DFT results

compound & space group & functional & result \\
\hline
Y2TiCo2 & Immm & r2SCAN & electric field gradient V$_{zz}$ at Y 5.55 ×10²¹ V/m²; asymmetry parameter of the electric field gradient at Y 0.85; electric field gradient V$_{zz}$ at Ti 3.26 ×10²¹ V/m²; asymmetry parameter of the electric field gradient at Ti 0.81; unsigned quadrupole coupling constant (QCC) of Ti 19.5 MHz; position of the highest-frequency peak in the titanium NQR spectrum 3.87 MHz \\
monoclinic BaVO(H$_2$PO$_4$)(PO$_4$)·H$_2$O & P2$_1$/c & r2SCAN+U & electric field gradient V$_{zz}$ at Ba -7.77 ×10²¹ V/m²; asymmetry parameter of the electric field gradient at Ba 0.78; unsigned quadrupole coupling constant (QCC) of Ba 44.3 MHz; position of the highest-frequency peak in the barium NQR spectrum 24.3 MHz; electric field gradient V$_{zz}$ at V 4.35 ×10²¹ V/m²; asymmetry parameter of the electric field gradient at V 0.16 \\
orthorhombic Rb$_5$SbS$_4$Br$_2$ & Amm2 & r2SCAN+rVV10 & electric field gradient V$_{zz}$ at Sb 1.72 ×10²¹ V/m²; asymmetry parameter of the electric field gradient at Sb 0.46; unsigned quadrupole coupling constant (QCC) of Sb 22.6 MHz; position of the highest-frequency peak in the antimony NQR spectrum 6.52 MHz; electric field gradient V$_{zz}$ at Br -4.60 ×10²¹ V/m²; asymmetry parameter of the electric field gradient at Br 0.09 \\
monoclinic RuPuAgO$_6$ & C2/c & r2SCAN+U & electric field gradient V$_{zz}$ at Ag -4.04 ×10²¹ V/m²; asymmetry parameter of the electric field gradient at Ag 0.48; electric field gradient V$_{zz}$ at Ru -4.21 ×10²¹ V/m²; asymmetry parameter of the electric field gradient at Ru 0.06; unsigned quadrupole coupling constant (QCC) of Ru 46.9 MHz; position of the highest-frequency peak in the ruthenium NQR spectrum 14.1 MHz \\